Simulation summary

Sr2Cr3As2O2 (I-4m2), at 4 GPa; DFT-PBEsol; lowest optical phonon at the zone centre (negative if imaginary): 33.81 cm⁻¹
Ba₂AuCu (P4/mmm); PET-MAD-S 1.6 (machine-learned potential); lowest optical phonon at the zone centre (negative if imaginary): 67.54 cm⁻¹